{"formula": "HfZrO4 (HZO)", "sg": "Pc, No. 7", "case": "Ti_Hf-H_i associate, polar orthorhombic phase, Hf and Zr in alternate (001) planes, charge -2, spin 1/2, about C1 symmetry", "xc": "HSE", "net spin on all the H atoms [electrons]": 0.01, "net spin on all the Hf atoms [electrons]": 0.00, "net spin on all the O atoms [electrons]": 0.06, "net spin on all the Ti atoms [electrons]": 0.92, "net spin on all the Zr atoms [electrons]": 0.01}
{"formula": "monoclinic hafnium oxide", "case": "Sr_Hf-H_i associate, charge 0, spin 1/2, about C1 symmetry", "xc": "r2SCAN on HSE06 geometries", "remark": "this charge is never the stable one", "net spin on all the H atoms [electrons]": 0.00, "net spin on all the Hf atoms [electrons]": -0.02, "net spin on all the O atoms [electrons]": 1.01, "net spin on all the Sr atoms [electrons]": 0.02}